rhenium diboride-structured ReB2(11−20)/RuAl(110) interface by r²SCAN+rVV10 -> interfacial work of separation 5.25 J m-2, W_adh (upper limit 2 × metal surface energy) 5.25 J m-2, wetting angle 19 °, film–substrate separation 1.90 angstrom
SnO2(110) deposited on Sn2S3(001) by r²SCAN+rVV10 -> interfacial work of separation 0.47 J m-2, closest atomic contact across the interface 2.18 angstrom, interface dipole 0.86 eV
TiO2(100) (rutile type)/V(110) interface by r²SCAN+rVV10 (remark: this method failed a lab check: a work of adhesion's change between two substrates) -> interfacial work of separation 2.93 J m-2, W_adh (upper limit 2 × metal surface energy) 2.93 J m-2, wetting angle 90 °
P4/nmm LaOF(101) on C2/m AlNbO4(001) by r²SCAN+rVV10 -> interfacial work of separation 0.97 J m-2, closest atomic contact across the interface 1.80 angstrom, interface dipole -0.70 eV